Calculated properties

Crystal & Symmetry & Method & Mean Sr NN distance [Å] & Mean La NN distance [Å] \\
\hline
Al2LaSr2Ge4 & C2/m & r²SCAN & 3.084 & 3.247 \\